First-principles data

Task: estimate the HSEsol result for the hexagonal Cr₂SbTe (112̄0) surface (P6̄m2, no. 187) (film thickness 4.0 Å).
Answer: magnetic moment per atom 1.75 Bohr magnetons per atom

Task: estimate the HSEsol result for a 2D form of SnVS₄.
Answer: magnetic moment per atom 0.15 Bohr magnetons per atom